calcium- and titanium-codoped wurtzite GaN, with 16.7% and 16.7% of cation sites occupied, respectively, stress-free, one quasi-random Ga32Ca8Ti8N48 cell, uniform polarization reversal through the layered hexagonal structure by r2SCAN+rVV10 (remark: this method missed its lab check; real films switch at far lower fields) -> intrinsic coercive field from the maximum slope of the switching path, forward 26.7 MV/cm, intrinsic switching field from the maximum slope of the energy path, backward 26.5 MV/cm
o-HfO2 (Pca2₁, polar), (101) film at -2% biaxial strain, uniform polarization reversal with the polar and spacer layers swapping roles by r2SCAN (remark: the same calculation in r2SCAN+rVV10 missed its lab check; real films switch at far lower fields) -> intrinsic coercive field from the maximum slope of the switching path, forward 9.7 MV/cm, intrinsic switching field from the maximum slope of the energy path, backward 9.7 MV/cm
HfO2 in the polar orthorhombic phase (space group Pca2_1, No. 29) with uncompensated V_O on 1.56% of O sites, stress-free, Hf32O63 cell, uniform polarization reversal with the polar and spacer layers swapping roles by r2SCAN (remark: the same calculation in r2SCAN+rVV10 missed its lab check; another path to the same state is lower; real films switch at far lower fields) -> intrinsic coercive field from the maximum slope of the switching path, forward 18.3 MV/cm, intrinsic switching field from the maximum slope of the energy path, backward 14.3 MV/cm
HfO2 in the polar orthorhombic phase (space group Pca2_1, No. 29) with uncompensated V_O on 3.12% of O sites, (001) film at 0% biaxial strain, Hf32O62 cell, uniform polarization reversal through the tetragonal structure by LDA (remark: the same calculation in r2SCAN+rVV10 missed its lab check; real films switch at far lower fields) -> intrinsic coercive field from the maximum slope of the switching path, forward 18.9 MV/cm, intrinsic switching field from the maximum slope of the energy path, backward 18.5 MV/cm
Sn-substituted Pca2₁ Hf0.5Zr0.5O2, 6.25% of cation sites, stress-free, one quasi-random Hf15Zr15Sn2O64 cell, uniform polarization reversal with the polar and spacer layers swapping roles by LDA (remark: the same calculation in r2SCAN+rVV10 missed its lab check; another path to the same state is lower; real films switch at far lower fields) -> intrinsic coercive field from the maximum slope of the switching path, forward 18.3 MV/cm, intrinsic switching field from the maximum slope of the energy path, backward 18.7 MV/cm
polar o-Hf0.5Zr0.5O2 with 6.25% of the cations replaced by Y and 1.56% of the O sites left vacant as compensation, (111) film at -1% biaxial strain, one quasi-random Hf15Zr15Y2O63 cell, uniform polarization reversal with oxygen crossing the cation planes, through Pbcm by PBEsol (remark: the same calculation in r2SCAN+rVV10 missed its lab check; real films switch at far lower fields) -> intrinsic coercive field from the maximum slope of the switching path, forward 17.0 MV/cm, intrinsic switching field from the maximum slope of the energy path, backward 16.1 MV/cm
Pca21-phase Hf0.5Zr0.5O2 doped with 6.25% Gd and 3.12% Ti (cation-site basis) and containing 1.56% compensating O vacancies (O-site basis), stress-free, one quasi-random Zr15Hf14Gd2TiO63 cell, uniform polarization reversal with the polar and spacer layers swapping roles by LDA (remark: the same calculation in r2SCAN+rVV10 missed its lab check; real films switch at far lower fields) -> intrinsic coercive field from the maximum slope of the switching path, forward 7.5 MV/cm, intrinsic switching field from the maximum slope of the energy path, backward 6.9 MV/cm
polar o-ZrO2 with 3.12% of the cations replaced by Mg and 1.56% of the O sites left vacant as compensation, (111) film at +1% biaxial strain, one quasi-random Zr31MgO63 cell, uniform polarization reversal with oxygen crossing the cation planes, through Pbcm by LDA (remark: the same calculation in r2SCAN+rVV10 missed its lab check; real films switch at far lower fields) -> intrinsic coercive field from the maximum slope of the switching path, forward 16.2 MV/cm, intrinsic switching field from the maximum slope of the energy path, backward 14.9 MV/cm
polar o-ZrO2 with 9.38% of the cations replaced by Mg and 4.69% of the O sites left vacant as compensation, stress-free, one quasi-random Zr29Mg3O61 cell, uniform polarization reversal with oxygen crossing the cation planes, through Pbcm by r2SCAN (remark: the same calculation in r2SCAN+rVV10 missed its lab check; a more distorted form of the stress-free polar phase is lower; real films switch at far lower fields) -> intrinsic coercive field from the maximum slope of the switching path, forward 17.1 MV/cm, intrinsic switching field from the maximum slope of the energy path, backward 12.7 MV/cm
polar orthorhombic (Pca21) ZrO2 with Sr on 3.12% of the cation sites and compensating vacancies on 1.56% of the O sites, (001) film at 0% biaxial strain, one quasi-random Zr31SrO63 cell, uniform polarization reversal with the polar and spacer layers swapping roles by PBEsol (remark: the same calculation in r2SCAN+rVV10 missed its lab check; real films switch at far lower fields) -> intrinsic coercive field from the maximum slope of the switching path, forward 8.6 MV/cm, intrinsic switching field from the maximum slope of the energy path, backward 7.0 MV/cm
Ti-substituted Pca2₁ HfO2, 6.25% of cation sites, (111) film at -1% biaxial strain, one quasi-random Hf30Ti2O64 cell, uniform polarization reversal through the tetragonal structure by r2SCAN (remark: the same calculation in r2SCAN+rVV10 missed its lab check; the tetragonal structure is distorted; real films switch at far lower fields) -> intrinsic coercive field from the maximum slope of the switching path, forward 13.6 MV/cm, intrinsic switching field from the maximum slope of the energy path, backward 13.5 MV/cm
wurtzite AlN alloyed with Sc at 27.1% of the cation sites, (0001) film at -1% biaxial strain, one quasi-random Al35Sc13N48 cell, uniform polarization reversal through the layered hexagonal structure by LDA (remark: the same calculation in r2SCAN+rVV10 missed its lab check; real films switch at far lower fields) -> intrinsic coercive field from the maximum slope of the switching path, forward 28.1 MV/cm, intrinsic switching field from the maximum slope of the energy path, backward 27.8 MV/cm
polar orthorhombic (Pca21) Hf0.5Zr0.5O2 with Ce on 25% of the cation sites, stress-free, one quasi-random Hf12Zr12Ce8O64 cell, uniform polarization reversal through the tetragonal structure by LDA (remark: the same calculation in r2SCAN+rVV10 missed its lab check; real films switch at far lower fields) -> intrinsic coercive field from the maximum slope of the switching path, forward 5.6 MV/cm, intrinsic switching field from the maximum slope of the energy path, backward 6.4 MV/cm
polar o-Hf0.5Zr0.5O2 with 3.12% of the cations replaced by Ca and 1.56% of the O sites left vacant as compensation, (111) film at +2% biaxial strain, one quasi-random Zr16Hf15CaO63 cell, uniform polarization reversal through the tetragonal structure by LDA (remark: the same calculation in r2SCAN+rVV10 missed its lab check; the tetragonal structure is no minimum here, so the path may pass by others; real films switch at far lower fields) -> intrinsic coercive field from the maximum slope of the switching path, forward 7.8 MV/cm, intrinsic switching field from the maximum slope of the energy path, backward 4.9 MV/cm
polar o-HfO2 with 3.12% of the cations replaced by Ba and 1.56% of the O sites left vacant as compensation, (001) film at -1% biaxial strain, one quasi-random Hf31BaO63 cell, uniform polarization reversal through the tetragonal structure by r2SCAN+rVV10 (remark: this method missed its lab check; real films switch at far lower fields) -> intrinsic coercive field from the maximum slope of the switching path, forward 17.7 MV/cm, intrinsic switching field from the maximum slope of the energy path, backward 9.6 MV/cm
polar o-HfO2 with 6.25% of the cations replaced by Al, placed by filling adjacent cation planes normal to its b axis in turn, and 1.56% of the O sites vacant for compensation, stress-free, Hf30Al2O63 cell, uniform polarization reversal through the tetragonal structure by r2SCAN (remark: the same calculation in r2SCAN+rVV10 missed its lab check; real films switch at far lower fields) -> intrinsic coercive field from the maximum slope of the switching path, forward 11.3 MV/cm, intrinsic switching field from the maximum slope of the energy path, backward 5.9 MV/cm
magnesium- and zirconium-codoped wurtzite AlN, with 16.7% and 16.7% of cation sites occupied, respectively, stress-free, one quasi-random Al32Mg8Zr8N48 cell, uniform polarization reversal through the layered hexagonal structure by r2SCAN+rVV10 (remark: this method missed its lab check; real films switch at far lower fields) -> intrinsic coercive field from the maximum slope of the switching path, forward 15.6 MV/cm, intrinsic switching field from the maximum slope of the energy path, backward 15.0 MV/cm
Y,Ta-codoped polar orthorhombic ZrO2 (Pca2₁) with 6.25% Y and 6.25% Ta on the cation sites, (001) film at -2% biaxial strain, one quasi-random Zr28Y2Ta2O64 cell, uniform polarization reversal with oxygen crossing the cation planes, through Pbcm by LDA (remark: the same calculation in r2SCAN+rVV10 missed its lab check; real films switch at far lower fields) -> intrinsic coercive field from the maximum slope of the switching path, forward 16.8 MV/cm, intrinsic switching field from the maximum slope of the energy path, backward 17.2 MV/cm
wurtzite Al0.75Sc0.25N with Be on 18.8% of the cation sites and compensating vacancies on 6.25% of the N sites, stress-free, one quasi-random Al27Sc12Be9N45 cell, uniform polarization reversal through the layered hexagonal structure by LDA (remark: the same calculation in r2SCAN+rVV10 missed its lab check; real films switch at far lower fields) -> intrinsic coercive field from the maximum slope of the switching path, forward 8.8 MV/cm, intrinsic switching field from the maximum slope of the energy path, backward 9.7 MV/cm
calcium- and silicon-codoped wurtzite Al0.67Sc0.33N, with 4.17% and 4.17% of cation sites occupied, respectively, stress-free, one quasi-random Al28Sc16Si2Ca2N48 cell, uniform polarization reversal through the layered hexagonal structure by PBEsol (remark: the same calculation in r2SCAN+rVV10 missed its lab check; real films switch at far lower fields) -> intrinsic coercive field from the maximum slope of the switching path, forward 10.1 MV/cm, intrinsic switching field from the maximum slope of the energy path, backward 9.9 MV/cm
polar o-HfO2 with 3.12% of the cations replaced by Pb and 1.56% of the O sites left vacant as compensation, stress-free, one quasi-random Hf31PbO63 cell, uniform polarization reversal through the tetragonal structure by r2SCAN (remark: the same calculation in r2SCAN+rVV10 missed its lab check; the tetragonal structure is no minimum here, so the path may pass by others; real films switch at far lower fields) -> intrinsic coercive field from the maximum slope of the switching path, forward 16.3 MV/cm, intrinsic switching field from the maximum slope of the energy path, backward 10.5 MV/cm
wurtzite-type GaN containing Zr at 6.25% of cation sites and charge-balancing cation vacancies at 2.08% of cation sites, stress-free, one quasi-random Ga44Zr3N48 cell, uniform polarization reversal through the layered hexagonal structure by r2SCAN+rVV10 (remark: this method missed its lab check; real films switch at far lower fields) -> intrinsic coercive field from the maximum slope of the switching path, forward 31.6 MV/cm, intrinsic switching field from the maximum slope of the energy path, backward 31.7 MV/cm
calcium- and germanium-codoped wurtzite GaN, with 8.33% and 8.33% of cation sites occupied, respectively, stress-free, one quasi-random Ga40Ca4Ge4N48 cell, uniform polarization reversal through the layered hexagonal structure by r2SCAN+rVV10 (remark: this method missed its lab check; real films switch at far lower fields) -> intrinsic coercive field from the maximum slope of the switching path, forward 41.2 MV/cm, intrinsic switching field from the maximum slope of the energy path, backward 41.1 MV/cm
In,Nb-codoped polar orthorhombic ZrO2 (Pca2₁) with 6.25% In and 6.25% Nb on the cation sites, stress-free, one quasi-random Zr28In2Nb2O64 cell, uniform polarization reversal with oxygen crossing the cation planes, through Pbcm by r2SCAN+rVV10 (remark: this method missed its lab check; real films switch at far lower fields) -> intrinsic coercive field from the maximum slope of the switching path, forward 13.4 MV/cm, intrinsic switching field from the maximum slope of the energy path, backward 13.2 MV/cm